First-principles data

When orthorhombic Ru3TiP2(010) [Pmc2_1] (thickness t = 6.8 Å) is calculated with PET-MAD-S 1.6 (machine-learned potential), the γ_surf is 2.44 J m-2.
We ran SCAN+rVV10 on rhombohedral In4P3Sb(11-20) [R3m] (thickness t = 6.4 Å) (remark: doubtful: it includes the strain energy of another functional's geometry) and found that its γ_surf is 0.70 J m-2.